First-principles data

When K2HgO2 (space group I4/mmm) (at 300 K) is calculated with r2SCAN, the lattice thermal conductivity along the a axis within a single 100 nm grain is 1.9 W m-1 K-1, the lattice thermal conductivity κ_L of an individual 100 nm crystallite along the b axis is 1.9 W m-1 K-1 and the phonon thermal conductivity in the c direction inside one 100 nm grain is 3.0 W m-1 K-1.
We ran r2SCAN+rVV10 on C14H10Li2O6 (space group #14) and found that its average on-site IFC (Li) is 90 N/m, its average on-site IFC (H) is 239 N/m, its average on-site IFC (C) is 772 N/m and its average on-site IFC (O) is 449 N/m.